formula & case & theory & remark & C_Q(¹⁷O) [MHz] \\
\hline
InGaZnO$_4$ in a low-density amorphous state at 5.24 g/cm³ & O atom (bonded to 1 In and 2 Zn at 1.90 to 1.99 Å), pristine, quenched model 4 & HSE06 on r2SCAN geometries & such values missed their lab check; a learned potential made the glass & 5.21 \\